Simulation summary

1. TlSc2InS4 in R-3m, (0001) surface, another cut: r²SCAN+rVV10 (remark: may be polar) γ_surf 0.73 J/m^2
2. ScZrS₃ in P3m1, (0001) surface plane: DFT (r2SCAN) γ_surf 0.04 J/m^2